- CaF2 (Fm-3m), interstitial Co: HSE06 hybrid DFT (remark: a lower state may be missing; less sure for a partly filled d or f shell; a charge may not be stable; the host's gap may be too narrow; this method missed its lab check) (+/0) thermodynamic transition level above the valence band edge 8.12 eV, (+/0) thermodynamic transition level below the conduction band edge 1.32 eV, (0/-) thermodynamic transition level above the valence band edge 8.32 eV, (0/-) thermodynamic transition level below the conduction band edge 1.12 eV
- theta-TaN(0001) terminated by Ta, ordered monolayer of the carboxylic acid C9H18O2 (R-COOH → RCOO* + ½ H2, R = octyl), molecular coverage 4.48 nm⁻², 1 per periodic cell: BEEF-vdW on rev-vdW-DF2 geometries (remark: not checked against measurements) bare-substrate work function 5.26 eV
- gas–solid reaction Ir(CH2CHCH2)(CO)3(g) + 3 O2(g) → Ir(s) + 3 CO2(g) + 3 CO(g) + 5/2 H2(g), written per Ir(CH2CHCH2)(CO)3 molecule: RPBE//rev-vdW-DF2 (remark: this method missed its lab check, putting depositions too far uphill) ΔE_elec of reaction -9.88 eV, free energy of reaction, ΔG_r, at 200 °C and a partial pressure of 1 bar for each gas -13.01 eV, free energy of reaction, ΔG_r, at 300 °C and a partial pressure of 1 bar for each gas -13.56 eV, free energy of reaction, ΔG_r, at 400 °C and a partial pressure of 1 bar for each gas -14.11 eV
- amorphous phase of In-Ga-Zn-O with 1:3:6 cation stoichiometry, Zn atom (neighbours O at 1.90 and 1.91 Å; H at 1.63 Å; nearest metal Ga at 2.69 Å; 1.55 Å from the defect) at an O vacancy holding one H (charge 0; as H on metal; the missing O was bonded to 1 Ga and 3 Zn; nearest metals Zn at 1.6 Å, Ga at 1.8 Å, Zn at 2.2 Å, Zn at 2.7 Å and Zn at 3.5 Å): LAK on r2SCAN geometries (remark: not checked against measurements; a learned potential made the glass; the isotropic part lacks core polarization; this form is never the stable one in HSE06) A_iso(⁶⁷Zn) 96.0 MHz, ⁶⁷Zn hyperfine principal value (smallest in magnitude) 82.0 MHz, intermediate-magnitude principal value of the ⁶⁷Zn hyperfine tensor 86.0 MHz, principal value of A(⁶⁷Zn) with the largest magnitude 119 MHz
- amorphous indium zinc oxide with an atomic In:Zn ratio of 1:1, Zn atom (bonded to 4 O at 1.93 to 2.05 Å), no defects, quench #6: r2SCAN with semicore states (remark: such values missed their lab check; a learned potential made the glass) C_Q(⁶⁷Zn) 18.4 MHz
- IrSi (Pnma), MnP-type structure, axes b < a < c, in tension along [001], other stresses relaxed: r2SCAN meta-GGA [100] lateral strain at a longitudinal tensile strain of 15% -1.7 %, [100] lateral strain at a longitudinal tensile strain of 17.5% -2.0 %, [100] lateral strain at a longitudinal tensile strain of 18.8% -2.2 %, [100] lateral strain at a longitudinal tensile strain of 20% -2.4 %
- Ti on W's site in free-standing monolayer 2H-WTe2: HSE06 hybrid DFT (remark: such sites, shapes and spins missed their lab check) net atomic charge of Ti from Bader analysis, charge state -1 1.42 e, total spin magnetization for charge state -2 0.0 μB, d_NN(Ti–Te), q = -2 2.72 Å, net atomic charge of Ti from Bader analysis, charge state -2 1.42 e
- the reaction SiH2Cl2* → SiH2Cl* + Cl* on Si-terminated tetragonal WSi2(112) precovered with 18.5 W per nm², 1.24 nm² cell: r2SCAN+rVV10//rev-vdW-DF2 (remark: the same calculation in rev-vdW-DF2 missed its lab check on clean surfaces' barriers; an adsorbed state may be short-lived; the layer is metastable; only an estimate, as no saddle converged; further bonds break past the saddle) reverse E_a relative to isolated adsorbed products 1.27 eV
- 4H-silicon carbide (P63mc, hexagonal), B–As complex (B_C–As_Si), on the quasi-cubic site of C and the quasi-cubic site of Si, net spin 1 μB at charge +1 and 0 μB at charge 0: HISS + one-dimensional multiphonon theory with HSE06 coupling (remark: near or past the s-wave limit, so it only shows fast capture; such values missed their lab check badly, and real capture can be far faster) direct MPE hole capture cross section at room temperature (initial charge 0) 6.4e-14 cm²
- gaseous MoF5(NiPr2)⁻, doublet, anion of: (diisopropylamido)pentafluoromolybdenum: ωB97X-D3(BJ) net atomic charge of molybdenum in the Hirshfeld scheme 0.85 e, Hirshfeld q_min(F) -0.38 e, Hirshfeld charge of the most positive fluorine atom -0.29 e, q_Hirsh(NiPr₂) -0.29 e, unpaired spin population on molybdenum from Hirshfeld analysis 0.84, minimum Hirshfeld spin population on any F atom 0.02
- Fe_4 cluster on the clean ZrN(100) surface, most stable cluster geometry obtained, surface reaction not included: RPBE (remark: the same calculation in r2SCAN+rVV10 missed its lab check; its magnetic state differs between methods) cluster binding energy per atom vs. separated adatoms on the surface (positive = bound) 0.60 eV, E_detach (one atom to an isolated adatom) 1.17 eV, energy per atom relative to the bulk metal 1.32 eV, cluster binding energy per atom with respect to atoms in vacuum (> 0 if bound) 2.95 eV, fragmentation energy, N → 2 + 2 atoms, both fragments adsorbed 1.06 eV
- second transition state in the aqueous cleavage of the Si-N bond of SiF2-NH in the ring SiF2NH(SiH2NH) (a cluster model of silicon nitride) by water, 3 further explicit waters, in pure water, associative path; at this point: 3 H transfers: ωB97M-V/SMD//B3LYP-D4 Wiberg bond index of the Si–N bond to the leaving group 0.56, partial charge on the central Si from IAO population analysis 1.88 e, IAO charge on the leaving N -1.18 e
- amorphous In-Ga-Zn oxide (In:Ga:Zn = 3:1:1), H atom (neighbours Zn at 1.72 Å (which has 4 O), In at 1.76 Å (4 O); nearest O at 2.22 and 2.64 Å) at interstitial H (charge -1; as H on metal; nearest metals Zn at 1.7 Å, In at 1.8 Å, Zn at 2.8 Å, Ga at 3.1 Å and In at 3.2 Å): LAK on r2SCAN geometries (remark: such values missed their lab check, which had only other elements; a learned potential made the glass; usually not the lowest form at this charge) NQCC C_Q for ²H 0.070 MHz, EFG tensor asymmetry 0.32
- amorphous phase of In-Ga-Zn-O with 2:1:3 cation stoichiometry, O atom (neighbours Zn at 1.86 Å (which has 3 O), Zn at 1.97 Å (4 O), Zn at 2.05 Å (3 O), Zn at 2.07 Å (4 O); 2.51 Å from the defect) at an O vacancy holding two H (charge 0; as two H on metals; the missing O was bonded to 2 In and 2 Zn; nearest metals In at 2.2 Å, In at 2.2 Å, Zn at 2.4 Å, Zn at 3.1 Å and Zn at 3.1 Å): LAK on r2SCAN geometries (remark: such values missed their lab check; a learned potential made the glass) C_Q(¹⁷O) -1.22 MHz, EFG tensor asymmetry 0.74
- amorphous In2O3, In atom (bonded to 5 O; 2.76 Å from the defect) at interstitial H (charge -1; as H on metal; nearest metals In at 1.9 Å, In at 2.8 Å, In at 2.8 Å, In at 3.1 Å and In at 3.5 Å): HSE06 on r2SCAN geometries (remark: such values missed their lab check, which had only other elements; a learned potential made the glass; usually not the lowest form at this charge) ¹¹⁵In quadrupolar coupling constant C_Q 275 MHz
- α-cristobalite SiO2(101) with 4.9 NH2 per 100 Å², etch step (*O)SiF3 + HCl(g) → *OH + SiClF3(g) (HCl breaking the last Si-O back bond; once the site has reacted with 2 HF), cell area 1.63 nm²: r2SCAN+rVV10 (remark: the surface is metastable, as it has a lower form) Si-Cl distance at the transition state (a bond that the reaction forms) 2.57 Å, O-H distance at the transition state (a bond that the reaction forms) 1.12 Å, chlorine–hydrogen separation in the transition state for the bond that breaks 1.70 Å, silicon–oxygen separation in the transition state for the bond that breaks 1.71 Å, lower bound for the imaginary wavenumber at the transition state 351 cm-1
- amorphous Ga2O3, O atom (bonded to 3 Ga; 2.64 Å from the defect) at interstitial H (charge +1; as a hydroxyl; nearest metals Ga at 2.3 Å, Ga at 2.3 Å, Ga at 2.5 Å, Ga at 2.5 Å and Ga at 3.1 Å): r2SCAN meta-GGA (remark: such values missed their lab check; a learned potential made the glass) C_Q(¹⁷O) 5.84 MHz, EFG tensor asymmetry 0.39
- gas-phase protolysis Co(acac)2 + HN(CH3)2 → Co(N(CH3)2)(acac) + Hacac, Hacac: acetylacetone (enol), acac: acetylacetonate: collision-limit rate theory on r2SCAN-D4//ωB97X-D3(BJ) (remark: the same calculation in ωB97M-V missed its lab check on rates; no saddle was found, and the real rate may be far lower) upper limit to log₁₀ k at 100 °C (high-pressure limit, k in cm³ molecule⁻¹ s⁻¹) -27.0, upper limit to log₁₀ k at 200 °C (high-pressure limit, k in cm³ molecule⁻¹ s⁻¹) -22.9, upper limit to log₁₀ k at 300 °C (high-pressure limit, k in cm³ molecule⁻¹ s⁻¹) -20.3, upper limit to log₁₀ k at 400 °C (high-pressure limit, k in cm³ molecule⁻¹ s⁻¹) -18.4
- amorphous gallium zinc oxide with an atomic Ga:Zn ratio of 1:1, Ga atom (neighbours O at 1.83 and 1.89 Å; H at 1.56 Å; nearest metal Zn at 2.54 Å; 1.56 Å from the defect) with the most spin in its sphere at an O vacancy with one H 2.5 Å away (charge 0; as H on metal; the missing O was bonded to 1 Ga and 2 Zn; the metals nearest to the vacant site are Ga at 1.6 Å, Zn at 1.7 Å, Zn at 2.3 Å, Ga at 3.2 Å and Ga at 3.4 Å): LAK on r2SCAN geometries (remark: not checked against measurements; a learned potential made the glass; the isotropic part lacks core polarization; this form is never the stable one in HSE06) isotropic hyperfine parameter for ⁶⁹Ga 687 MHz, smallest-magnitude principal value of the ⁶⁹Ga hyperfine tensor 604 MHz, principal value of A(⁶⁹Ga) with the second-largest magnitude 609 MHz, largest-magnitude principal value of the ⁶⁹Ga hyperfine tensor 847 MHz
- α-alumina, Ga–Ca complex (Ga_Al–Ca_Al), charge 0, spin 1/2, about C1 symmetry, nucleus: O with 2 Al at 1.87 to 1.93 Å, 1 Ga at 1.93 Å and 1 Ca at 2.15 Å, 2.18 Å from the atom with the most spin: HSE06 hybrid DFT smallest-magnitude principal value of the ¹⁷O hyperfine tensor -0.31 MHz, intermediate-magnitude principal value of the ¹⁷O hyperfine tensor 0.76 MHz, ¹⁷O principal hyperfine coupling constant (largest in magnitude) -183 MHz, core-polarisation term of the isotropic ¹⁷O HFCC 51.2 MHz
- reaction of TiF4 with CH3CH2OH to form Ti(CH3CH2O)F3 and HF in the gas phase: transition-state theory with Eckart tunneling on PW6B95-D3(BJ)//ωB97X-D3(BJ) (remark: the same calculation in ωB97M-V missed its lab check on rates) log₁₀[k_∞(100 °C)/(cm³ molec⁻¹ s⁻¹)] -16.9, log₁₀[k_∞(200 °C)/(cm³ molec⁻¹ s⁻¹)] -16.3, log₁₀[k_∞(300 °C)/(cm³ molec⁻¹ s⁻¹)] -15.9, log₁₀[k_∞(400 °C)/(cm³ molec⁻¹ s⁻¹)] -15.7
- a shorted capacitor of polar (Pca21) Hf0.5Zr0.5O2 (001) between W(110) electrodes, 8 cation planes thick, ordered alloy, bcc W strained to fit the film, abrupt single-domain model, polarization counted from cubic fluorite, with Hf in place of all the outermost cations at its top interface, polarized away from the top interface: TASK on r2SCAN+rVV10 geometries (remark: not checked against measurements) electric field in the film perpendicular to the interfaces (positive in the polarisation direction) 3.4 MV/cm
- intermediate in the gas-phase ligand metathesis MoO2I2 + BCl3 → MoO2ClI + BCl2I, S = 0, new bonds formed and old bonds not yet broken: PBE0-D3(BJ)//ωB97X-D3(BJ) (remark: not checked against measurements) enthalpy relative to the separated reactants at 298 K 37.1 kJ mol⁻¹
- W monomer on Cu(111) with a quarter of the first-layer atoms replaced by Ag: r2SCAN+rVV10 (remark: the added element's arrangement is assumed) closest Cu separation at the energetically most favourable adsorption site 2.51 Å, elevation above the unadsorbed surface's outermost atom at the energetically lowest site 1.56 Å, net Bader charge at the lowest-energy adsorption site 0.27 e, absolute Hirshfeld spin moment of the adatom at its most stable site 3.64 μB